Task: estimate the B3LYP-D4/C-PCM result for acid hydrolysis of the Ti–O bond in the TiO$_2$ cluster model Ti(OH)$_3$-OTi(OH)$_3$ by aqueous H$_3$O⁺ (4 extra explicit H2O, [etchant] = 1 M, hydrolysis pathway) (remark: this method missed its lab check; the metal has fewer neighbors than in many solids, so may react far more easily than its film; the metal may hold too few waters; ωB97M-V's barriers on metals are below measured ones; forms with a further bridge, which can be much lower, were left out).
Answer: increase in Gibbs energy at 25 °C across the pair of points setting the barrier in ωB97M-V 49.9 kJ/mol